| compound | space group | experiment | functional | result |
|---|---|---|---|---|
| AuAgPdSn | P3m1 | - | PBEsol | mass density 10.86 g/cm3; mean nearest-neighbour distance 2.707 angstrom; cell length a 4.124 angstrom; unit cell dimension c 5.502 angstrom; average nearest-neighbor distance at the 8-coordinate Ag site 2.771 angstrom |
| YSc2InN4 | I4/mmm | - | PBEsol | mass density 5.882 g/cm3; mean nearest-neighbour distance 2.299 angstrom |
| CoCu | P4/nmm | - | PBEsol | mass density 9.366 g/cm3; mean nearest-neighbour distance 2.429 angstrom; cell length a 2.492 angstrom; unit cell dimension c 6.994 angstrom; average nearest-neighbor distance at the 14-coordinate Co site 2.601 angstrom |
| NiSbS4 | P2/m | - | PBEsol | mass density 4.611 g/cm3; mean nearest-neighbour distance 2.346 angstrom; cell length a 5.279 angstrom; b-axis length 3.509 angstrom; unit cell dimension c 6.003 angstrom; angle between the a and c axes of the conventional cell 90.03 deg |
| Sc2AlRuO6 | R3 | - | PBE | mass density 4.852 g/cm3; mean nearest-neighbour distance 1.975 angstrom; cell length a 5.180 angstrom; unit cell dimension c 13.87 angstrom; average nearest-neighbor distance at the 6-coordinate Sc site 2.139 angstrom |
| Ni2Pd4Ge2Si | Pm | - | PBE | mass density 9.260 g/cm3; mean nearest-neighbour distance 2.413 angstrom; cell length a 6.450 angstrom; b-axis length 3.468 angstrom; unit cell dimension c 6.491 angstrom; angle between the a and c axes of the conventional cell 117.8 deg |
| LiO | P-62m | LiO (P63/mmc): density 2.297 g/cm³ | PBEsol | mass density 2.365 g/cm3; mean nearest-neighbour distance 1.765 angstrom; cell length a 5.325 angstrom; unit cell dimension c 3.935 angstrom; average nearest-neighbor distance at the 6-coordinate Li site 2.046 angstrom |
| In2BSb3 | I-4m2 | - | PBEsol | mass density 5.905 g/cm3; mean nearest-neighbour distance 2.592 angstrom; cell length a 4.239 angstrom; unit cell dimension c 18.96 angstrom; average nearest-neighbor distance at the 4-coordinate B site 2.425 angstrom |